DFT results

We ran r2SCAN+rVV10 on an Al atom (in CH3Al; bonded to C, and to 3 Pt of the surface) of reacted AlMe3 (split into CH3Al (on Pt) and 2 × CH3 (on Pt)) on bare Pt(111) (coverage 0.94 per nm²) (remark: other products may be lower) and found that its bond length Al-C is 1.94 Å, its shortest bond length Al-Pt (to the surface) is 2.42 Å, its longest bond length Al-Pt (to the surface) is 2.45 Å and its height above the adsorbate-free surface's top heavy atom is 1.9 Å. We ran r2SCAN+rVV10 on the band of the C-C stretch of CH3 bonded to C (mixed with the antisymmetric N-C stretch of CH2 bonded to C and N; rock of CH3 bonded to C; one mode per cell) at the reacting site after the step O-SiMe3* + SiH2(NEt2)2 → O-SiH2(NEt2)* + SiMe3(NEt2) (earlier: SiMe3(NMe2) binds at O-H and loses NMe2 as HNMe2) on alpha-cristobalite SiO2 (101) surface carrying 4.9 × 10¹⁴ single silanols/cm² (cell area 1.6 nm²) (remark: the product may have lower forms) and found that its mean length of the stretching bonds is 1.522 Å, its Cartesian force constant between the bond's two atoms (along the bond) is 18.3 eV/Å² and its share of the named motion in the band is 34 %. We ran r2SCAN ΔSCF on r2SCAN+rVV10 geometries on a Si atom (in H8NSi3; bonded to 2 H and N, and to Cl of the surface) of reacted trisilylamine (split into ClH8NSi3 (with Cl from the slab, with no bond to the surface) and H (on Ge)) on (2×1)-reconstructed Si0.5Ge0.5(100) with each dimer atom capped by a single Cl (θ = 0.82 nm⁻²) (remark: its lab check passed, but had no case like this; one random arrangement of the alloy; other products may be lower) and found that its core-level Si 2p3/2 binding energy (from the vacuum level of the adsorbate-free surface, calibrated to one measured line) is 107.18 eV, its core-level Si 2p3/2 binding-energy shift (relative to the substrate's own line) is 1.87 eV, its initial-state part of the Si 2p3/2 shift (relative to the substrate's own line) is -0.39 eV and its final-state (screening) part of the Si 2p3/2 shift (relative to the substrate's own line) is 2.26 eV. When substitutional S on the N site complexed with substitutional Hf on the Al site in AlN (energetically preferred configuration in each charge state) is calculated with hybrid DFT (HSE06) (remark: not checked against measurements), the change in formation energy at a hydrostatic volume change of -1.5% (charge 0) is 425 meV, the change in formation energy at a hydrostatic volume change of +1.5% (charge 0) is -412 meV, the change in formation energy at -2% biaxial strain in the (001) plane (charge 0) is 863 meV, the change in formation energy at +2% biaxial strain in the (001) plane (charge 0) is -844 meV, the change in formation energy at -1% strain under uniaxial stress along [100] in the most favourable orientation (charge 0) is 149 meV and the change in formation energy at +1% strain under uniaxial stress along [100] in the most favourable orientation (charge 0) is -155 meV. When the reaction N-H* + Si(NCO)4 → N-Si(NCO)3* + HNCO (first ligand exchange) on β-Si3N4(0001) with 6.0 NH2 and 6.0 NH per nm² (1.50 nm² cell) is calculated with r2SCAN+rVV10, the zero-point correction to the activation barrier (from the adsorbed state) is -0.03 eV, the zero-point correction to the transition-state energy (relative to the separated reactants) is 0.03 eV, the zero-point correction to the adsorption energy before reaction is 0.05 eV and the zero-point correction to the reaction energy (from the separated reactants to the separated products) is -0.06 eV. When Ni(CH2CHCH2)2_ads → Ni(CH2CHCH2)_ads + CH2CHCH2_ads on the Al/Ni-terminated (110) face of NiAl (areal density of preadsorbed Ni = 22.4 nm⁻²) (surface cell area 0.94 nm²) is calculated with rev-vdW-DF2 (remark: this method missed its lab check on clean surfaces' barriers; the barrier may be too high, as the path starts above the reactants' lowest state; the saddle has no imaginary mode on a rigid slab; the surface itself rearranges; the layer rearranges into a higher form than its reference, and a lower one may exist; the saddle is mainly another motion than the bond's breaking), the energy of the transition state relative to the gas-phase reactant is -2.96 eV. When the reaction ZrF* + H* → Zr* + HF* on Al-terminated D023-ZrAl3(110) is calculated with rev-vdW-DF2 (remark: the saddle is only one stage's, and another may be higher; DFT didn't follow the whole path), the Zr-F distance in the transition state (breaking bond) is 4.09 Å, the F-H distance in the transition state (forming bond) is 0.98 Å, the magnitude of the transition state's imaginary frequency (rigid slab) is 55 cm-1, the net Bader charge on the adsorbate in the transition state is 0.37 e and the zero-point correction to the forward barrier is 0.05 eV. We ran hybrid DFT (HSE06) on C_O-H complex near the a-Al2O3/a-InGaZnO4 interface (a-InGaZnO4 side of interface 1, d = 1.2 Å) (remark: one site in one model; its depth differs with its charge) and found that its net spin moment (charge state 0) is 1 μB and its largest Hirshfeld spin of one atom, on C (charge state 0) is 0.60 μB.